Cl$_{6}$NaRb$_{2}$Tl$_{3}$ in C2/m, no. 12 | r2SCAN + SOC | valence-band spin-splitting energy 0.00 meV | valence-band spin-splitting constant 0.00 eV Å | magnitude of the conduction-band spin splitting 0.00 meV | linear spin-splitting coefficient of the conduction band 0.00 eV Å
C$_{7}$H$_{8}$Cl$_{2}$O$_{4}$ in C2, no. 5 | r2SCAN + SOC | valence-band spin-splitting energy 0.00 meV | magnitude of the conduction-band spin splitting 0.00 meV
AuLaSe$_{2}$ in Pbcm, no. 57 | r2SCAN + SOC | valence-band spin-splitting energy 0.00 meV | valence-band spin-splitting constant 0.00 eV Å | magnitude of the conduction-band spin splitting 0.00 meV | linear spin-splitting coefficient of the conduction band 0.00 eV Å
Li$_{2}$NbO$_{3}$ in C2/m, no. 12 | r2SCAN + SOC | valence-band spin-splitting energy 0.00 meV | valence-band spin-splitting constant 0.00 eV Å | magnitude of the conduction-band spin splitting 0.00 meV | linear spin-splitting coefficient of the conduction band 0.00 eV Å